Simulation summary

regular Si-Si bond site in the near-interface region of SiO₂ on (001)-oriented Si₀.₇₅Ge₀.₂₅ pseudomorphically strained to Si, 1.6 Å into the Si0.75Ge0.25 from interface 1, total charge 0, reaction: Si-Si + NH3 → Si-NH2 + H-Si
functional: RPBE
remark: one path at one site in one model; not checked against measurements
E_TS − E(site⁰) − E(NH₃, gas): 3.45 eV
final-state energy, E_FS, with the bare neutral site and NH₃ in the gas phase as the energy zero: 1.93 eV

*HCOOH + *Cl → *HCOO + *HCl on Ir(111)
functional: harmonic transition-state theory on RPBE//rev-vdW-DF2
log10 k_fwd (s⁻¹ per site, unit coverages) at 200 °C: 8.8
log10 k_fwd (s⁻¹ per site, unit coverages) at 300 °C: 9.4
log10 k_fwd (s⁻¹ per site, unit coverages) at 400 °C: 9.8

gaseous CoI3, name: cobalt triiodide
functional: binary-encounter-Bethe (BEB) theory on Hartree-Fock orbitals with an ωB97M-V threshold
remark: not checked against measurements; Hartree-Fock's electronic state may differ from DFT's
electron-impact TICS at 10 eV: 0.153 Å²
electron-impact TICS at 12 eV: 1.40 Å²
electron-impact TICS at 15 eV: 4.80 Å²
electron-impact TICS at 20 eV: 9.35 Å²
electron-impact TICS at 30 eV: 14.2 Å²
electron-impact TICS at 50 eV: 17.1 Å²

SiH₃Cl on a distorted clean cubic TaN(100) surface, coverage 0.65 per nm², reacted: split into SiH2 (on N and Ta), H (on Ta) and Cl (on Ta), 1 Si-H and 1 Si-Cl bonds opened
functional: r2SCAN+rVV10
remark: this method missed its lab check; the thin slab distorts; the surface is metastable, as it has a lower form; other products may be lower
energy change on reactive adsorption of the gas-phase molecule (negative if exothermic): -2.63 eV

gas-phase reaction SiCl3(CH2CH2CH3) + Si(OH)3(Si(OH)3) → Si(OH)3(SiCl2(CH2CH2CH3)) + SiCl(OH)3, second reactant: a molecular model of an oxygen vacancy, which is an Si-Si bond; surface modeled: silica
functional: transition-state theory with Eckart tunneling on ωB97M-V//ωB97X-D3(BJ)
remark: not checked against measurements; another of the model's groups binds in the highest saddle, which may lie too low
log10 of the per-collision reaction probability at 100 °C in the high-pressure limit: -37.8
log10 of the per-collision reaction probability at 200 °C in the high-pressure limit: -31.6
log10 of the per-collision reaction probability at 300 °C in the high-pressure limit: -27.5
log10 of the per-collision reaction probability at 400 °C in the high-pressure limit: -24.6

[Ni(C₉H₆NO)(H₂O)₄]+ (solvent: water), octahedral, triplet, ligand bound by 1 phenolic O and 1 ring N; ligand, in any protonation state: 8-hydroxyquinolinate
functional: ωB97M-V/SMD//B3LYP-D4 with 12 explicit outer waters
total charge on the outer waters from IAO population analysis: 0.24 e

interstitial F at the Σ3 (112)[1-10] symmetric tilt grain boundary in fluorite CoSi2, solute in its most stable interstitial site, area per solute 1.04 nm²
functional: r2SCAN
remark: not checked against measurements
interstitial segregation energy with respect to bulk CoSi₂ (negative if segregation is exothermic): -2.56 eV

extra Cu atom in amorphous SiOₓ with x = 1.75, defect charge +2, E_F at mid-gap, mean over cells (lowest-energy site in each)
functional: r2SCAN+rVV10 on r2SCAN geometries
remark: not checked against measurements; the glass is a bond-switching model; charge or spin leaves the guest in some cells
solution energy with bulk copper as the reference state: 5.76 eV
E_sol (ref. free Cu atom): 1.62 eV

amorphous InZnO_x (In/Zn = 1/2), O atom (bonded to 1 In and 2 Zn; 3.44 Å from the defect) at an O vacancy (charge 0; the missing O was bonded to 2 In and 2 Zn; nearest metals In at 1.5 Å, Zn at 1.9 Å, In at 2.6 Å, Zn at 3.0 Å and Zn at 3.0 Å)
functional: r2SCAN
remark: not checked against measurements; a learned potential made the glass; with the core hole its sign may differ
initial-state O 1s core-level binding energy shift relative to the O average in the defect-free film: 0.28 eV
initial-state O 1s core-level binding energy shift relative to the same atom in the defect-free structure: 0.08 eV

hydroxylated m-ZrO₂(1̄11), bridging OH coverage 4.5 nm⁻², reaction O-H* + RuCpEt(CO)2 → O-Ru(C5H5)(CO)2* + C2H6 (RuCpEt(CO)2 = dicarbonyl(cyclopentadienyl)(ethyl)ruthenium), 1.33 nm² supercell, gas pressure 10 Pa
functional: transition-state theory on r2SCAN+rVV10
remark: this method missed its lab check on sticking probabilities; the saddle may be that of another motion; with estimated vibrations
log10 of the forward prefactor in s⁻¹ at 250 °C, with the adsorbed state as the initial state: 13.9
log10 of the forward rate constant from the adsorbed state (s⁻¹) at 250 °C: -3.2

β-Si3N4 (P63/m), P on Si's site next to a vacancy of N, charge +1, spin 1/2, on the N site with 3 Si at a mean 1.74 Å, about C1 symmetry, nucleus: Si with 4 N at 1.72 to 1.75 Å, 2.91 Å from the atom with the most spin
functional: PBEsol on HSE06 geometries
remark: this charge is never the stable one
spin density integrated over the atom's Voronoi cell: 0.011 electrons

SiO₂/Si(001) interface, O atom (bonded to 2 Si at 1.60 to 1.61 Å with an angle of 129°; 5.3 Å into the amorphous SiO2 from the interface) in a stack
functional: r2SCAN ΔSCF on HSE06 geometries
remark: atoms' shifts narrowly missed their lab check; one small model of the interface
O 1s binding energy shift relative to the average inside the amorphous SiO₂: -0.12 eV